r2SCAN (VASP) gives oxygen on +0.8%-strained Pb_ML/Sc(0001) a O adsorption energy at 1/4 ML of -0.877 eV, a O adsorption energy from 1/4 to 1/2 ML of -1.00 eV, a O adsorption energy from 1/2 to 1 ML of -1.17 eV, a change in work function at 1/4 ML of 0.22 eV and a upright O vibration at 1/4 ML of 313 cm⁻¹.